crystal & symmetry & theory & volume [Å³/atom] \\
\hline
PtCo$_{2}$Cu$_{3}$ & Pm & PBEsol & 11.8 \\
CrMn$_{5}$ & Amm2 & PBEsol & 10.5 \\